Simulation summary

At the DFT-r2SCAN level, tetragonal Pd2CuZn (P4/mmm) shows an E_form of -0.4 eV/atom. According to DFT-r2SCAN, tetragonal NaIrB (P4/nmm) has an E_form of -0.3 eV/atom. In the lab, Bi2O3 (P21/c) shows a formation enthalpy of -578 kJ/mol (298 K). According to DFT-r2SCAN, α-bismuth(III) oxide has an E_form of -1.3 eV/atom. According to r2SCAN+rVV10, trigonal Ta3SeBr7 (P3m1) has an E_form of -1.1 eV/atom. According to DFT-r2SCAN, orthorhombic K5Na5Ga2O8 (Pmc21) has an E_form of -1.7 eV/atom. At the HSE06+D3 level, orthorhombic C4H4O2N4 (Fmmm) shows an E_form of -0.4 eV/atom. According to DFT-HSE06, KAg3S2 (P-3m1) has an E_form of -0.5 eV/atom. According to r2SCAN+rVV10, triclinic Rh3Ga5 (P-1) has an E_form of -0.6 eV/atom. According to r2SCAN+rVV10, Bi4Ga2Se9 (C2/m) has an E_form of -0.5 eV/atom. At the DFT-r2SCAN level, monoclinic NaLuGeS4 (P21) shows an E_form of -1.3 eV/atom. At the DFT-r2SCAN level, rhombohedral CsAgCl2 (R-3m) shows an E_form of -1.4 eV/atom. According to DFT-r2SCAN, orthorhombic LaGeH (Cmcm) has an E_form of -0.9 eV/atom. According to DFT-r2SCAN, rhombohedral PbBiSe2 (R-3m) has an E_form of -0.4 eV/atom. At the DFT-r2SCAN level, hexagonal Mo2P3 (P63/mmc) shows an E_form of -0.6 eV/atom. According to r2SCAN+rVV10, YOS (I4/mmm) has an E_form of -2.9 eV/atom. At the r2SCAN+rVV10 level, monoclinic HgCdSiTe4 (Pc) shows an E_form of -0.2 eV/atom. According to DFT-r2SCAN, hexagonal Sr3BiCuSnTe6 (P63) has an E_form of -1.0 eV/atom. According to r2SCAN+rVV10, orthorhombic KCu4S3 (Cmcm) has an E_form of -0.5 eV/atom. At the DFT-r2SCAN level, hexagonal ReZn (P-6m2) shows an E_form of 0.0 eV/atom. At the DFT-r2SCAN level, orthorhombic Al4CO3S (Cmc21) shows an E_form of -1.9 eV/atom. At the DFT-r2SCAN level, trigonal Li8AlN (P3m1) shows an E_form of -0.3 eV/atom. At the DFT-r2SCAN level, cubic TiNiSb (F-43m) shows an E_form of -0.6 eV/atom. According to DFT-r2SCAN, tetragonal Nb2CN (I41/amd) has an E_form of -0.9 eV/atom. According to DFT-HSE06, Ruddlesden–Popper Ba3Sn2O7 has an E_form of -2.3 eV/atom.